Computed values

HISS gives interstitial C near the interface of SiO2 on 4H-SiC(11-20) (0.9 Å into the 4H-SiC from interface 1, bonded to 1 C + 2 Si at charge +2, bonded to 1 C + 3 Si at charge -2) (remark: one site in one model; one charge is only metastable; a lower state of another sort isn't counted; the defect moves or rebonds away from this site; not converged with the cell's size; the same calculation in HSE06 missed its lab check) a transition level above valence band of 4H-SiC (0/-2) of 4.12 eV.